At the HSE06-D3(BJ)//r²SCAN+rVV10 level, the reaction PH3(g) → PH2* + H* (dissociative adsorption) at the two atoms of one dimer (bare Ge and bare Ge) on clean Ge(001)-(2×1) surface (in-plane supercell area 2.56 nm²) (remark: not checked against measurements) shows an adsorption energy before reaction, E(adsorbed) − E(separated) of -1.13 eV and an E(product) − E(separated reactants) of -1.61 eV.

According to HSE06-D3(BJ)//r²SCAN+rVV10, the reaction BCl3(g) → BCl2* + Cl* (dissociative adsorption; BCl2 goes to the Si rest atom and Cl to the Si adatom) at an adatom and the nearest rest atom (bare Si and bare Si) on clean Si(111)-2×2 with adatoms (A_cell = 1.54 nm²) (remark: not checked against measurements) has an E(pre-reaction complex) − E(surface) − E(gas-phase reactant) of -1.55 eV and an E(product) − E(separated reactants) of -2.33 eV.

According to RPBE//r²SCAN+rVV10, the ligand transfer F* + Ga(CH3)3 → CH3* + GaF(CH3)2, which hands CH3 to a top Si atom (originally bonded to 3 O and 1 F) on F-covered α-cristobalite SiO2(101), 4.9 F per nm² (1.63 nm² slab cell) (remark: not checked against measurements) has an E_ads of the reactant prior to reaction (more negative = stronger binding) of 0.25 eV, a ΔE_rxn (separated reactants → separated products) of -0.01 eV, an energy of reaction from the isolated reactants to the adsorbed products, without desorption of 0.51 eV and an E_des(product) of -0.51 eV.

At the HSE06-D3(BJ)//r²SCAN+rVV10 level, the etch step (*Ge)(*Si)GeCl2 + HCl(g) → (*Si)GeCl3 + *GeH (HCl breaking the Ge-Ge back bond; once the site has reacted with 1 HCl) on Cl/Si0.5Ge0.5(100)-(2×1) at a coverage of one Cl on each dimer atom (at the Ge that starts bonded to Cl at 2.17, Cl at 2.18, Si at 2.41 and Ge at 2.45 Å, whose 2.45 Å bond breaks, 1.22 nm² cell) (remark: not checked against measurements; includes the strain of a crowded layer; one random arrangement of the alloy) shows an E_ads = E(surface + reactant) − E(surface) − E(reactant) of -0.20 eV and an energy change on forming the product from the separated reactants of 0.11 eV.

At the r²SCAN+rVV10 level, the reaction N-SiCl3* + H → N-SiCl2* + HCl (ligand's removal by a hydrogen atom; following N-H* + SiCl4 → N-SiCl3* + HCl; the grafted Si is bonded to one NH of the surface) on β-Si3N4(0001) with 6.0 surface NH2 and 6.0 surface NH species per square nanometre (in-plane supercell area 1.50 nm²) (remark: not checked against measurements) shows an adsorption energy before reaction, E(adsorbed) − E(separated) of -0.11 eV, a ΔE_rxn from the separated reactants to the separated products of 0.22 eV, an energy of reaction from isolated reactants to adsorbed products, before any product desorbs of 0.07 eV and an energy required to desorb the gaseous product of 0.15 eV.

At the r²SCAN+rVV10 level, the reaction W(CO)6 → W(CO)5* + CO* (dissociative adsorption) on Cu(111) surface, no adsorbates or surface termination groups (in-plane supercell area 0.88 nm²) (remark: not checked against measurements) shows an adsorption energy before reaction, E(adsorbed) − E(separated) of -0.52 eV and an E(product) − E(separated reactants) of -1.82 eV.